Simulation summary

1. CHI2⁺ + Cl + 2e⁻ channel in electron ionization of gaseous CHClI2: B2GP-PLYP-D3(BJ)//ωB97X-D3(BJ) (remark: this method's mean absolute error is over its lab check's limit) thermochemical threshold energy at 0 K 10.74 eV
2. amorphous multicomponent oxide with In, Ga and Zn cations in a mole ratio of 3:1:2, In atom (bonded to 6 O at 2.12 to 2.27 Å), non-defective cell, melt-quench realization 7: r2SCAN (remark: such values missed their lab check, which had only other elements; a learned potential made the glass; the sign means little, as η is near 1) quadrupole coupling C_Q of ¹¹⁵In -122 MHz, field-gradient asymmetry η 0.93
3. c-silicon, vacancy–vacancy complex (V_Si–V_Si), charge +1, spin 1/2, about C2h symmetry, nucleus: Si with 3 Si at 2.33 to 2.34 Å, with the most spin, mean of 2 alike: HSE06 (remark: the ground state is unsure; not the lowest state that a search found; the isotropic part lacks core polarization) principal ²⁹Si hyperfine value (smallest in size) -150 MHz, principal ²⁹Si hyperfine value (middle in size) -150 MHz, principal ²⁹Si hyperfine value (largest in size) -258 MHz
4. clean Cu(111), C atom (bonded to 3 H and Al; one of 2 alike) of intact adsorbed AlMe2F, adsorbed at a surface density of 1.14 × 10¹⁴ per cm²: r²SCAN+rVV10 shortest bond length C-H 1.09 Å, longest bond length C-H 1.10 Å, bond length C-Al 1.97 Å, height above the adsorbate-free surface's top heavy atom 3.0 Å
5. cubic BiAuCa, r2SCAN-relaxed structure: HSE06 + Boltzmann transport with a constant relaxation time (remark: the same calculation in r2SCAN missed its lab check on Hall coefficients for a constant mean free path; without dispersion, so weakly bound layers or chains may lie too far apart; its Fermi surface is small, so slight doping could change this greatly) ordinary weak-field Hall coefficient at 295 K (negative if electron-like) -102 ×10⁻¹⁰ m³/C
6. Ti-doped monoclinic HfO2 (P21/c) with 12.5% of cation sites substituted, fully relaxed Hf28Ti4O64 supercell, one special quasi-random structure: r²SCAN+rVV10 mean Born effective charge of Ti 5.11 e, mean Born effective charge of Hf 5.19 e, mean Born effective charge of O -2.59 e
7. gas-phase reaction SbCl2(SMe) → SbCl2 + SMe: CCSD(T)//PBE0-D3(BJ) (remark: not checked against measurements) bond dissociation enthalpy at 298 K 244.0 kJ/mol
8. isolated neutral Sr–Rh atom pair, lowest electronic state found, relative to the separated-atom limit: scalar-relativistic LDA (remark: not checked against measurements) interaction energy (0.3 Å apart) 10255.1 eV, interaction energy (0.35 Å apart) 6942.1 eV, interaction energy (0.4 Å apart) 4935.3 eV, interaction energy (0.45 Å apart) 3469.9 eV, interaction energy (0.5 Å apart) 2489.0 eV, interaction energy (0.6 Å apart) 1391.9 eV